DFT results

Compound; Space group; System; expt.; Theory; Remark; Surface formation energy [J m⁻²]
As3Ga4P(11-20) slab; R3m, rhombohedral; 8.0 Å thin film; -; SevenNet-l3i5 (machine-learned potential); -; 0.58
Cu2La(10-11) slab; P6/mmm, hexagonal; 10.5 Å thin film; -; AM05; doubtful: it includes the strain energy of another functional's geometry; 1.11
AsNbPTa(010) slab; Imm2, orthorhombic; 10.2 Å thin film; -; PBE; doubtful: it includes the strain energy of another functional's geometry; 2.49
ilmenite-type LiNbO3; R-3; (0001) surface, 9.4 Å film; -; optB88-vdW; doubtful: it includes the strain energy of another functional's geometry; 0.56
TiTaCoAl3; Amm2; (010) surface, 7.5 Å film; -; LDA; doubtful: it includes the strain energy of another functional's geometry; 2.14
SiZr3(100) slab; P4_2/n, tetragonal; 10.9 Å thin film; -; PET-MAD-S 1.6 (machine-learned potential); -; 1.97
CaSb2(010) slab; P2_1/m, monoclinic; 8.6 Å thin film; -; PBE; -; 0.46
Mg2AsI; P3m1; (11-20) surface, 6.2 Å film; -; PET-OMat-S (machine-learned potential); -; 0.46
NbNi3; Pmmn; (100) surface, 8.4 Å film; -; r²SCAN; -; 2.39
marcasite FeTe2(001) slab; Pnnm, orthorhombic; 9.6 Å thin film; -; SevenNet-0 (machine-learned potential); -; 0.86
WRh3; P63/mmc; (0001) surface, 6.5 Å film; -; PBE; -; 2.59
BP(11-20) slab; R-3m, rhombohedral; 8.1 Å thin film; -; PBE; -; 1.94
Ga2AlP3; I-4m2; (100) surface, 3.9 Å film; -; PET-MAD-S 1.6+D3(BJ) (machine-learned potential); -; 0.89
In3PSb2; Imm2; (010) surface, 6.7 Å film; -; PBEsol; -; 0.51
theta-Al2O3(100) slab; -; 5.8 Å thin film; Al2O3 (phase not stated): mean surface energy 0.905 J/m² (face); PBE; -; 0.55
rock salt NSc(110) slab; -; 11.1 Å thin film; -; LDA; doubtful: it includes the strain energy of another functional's geometry; 3.16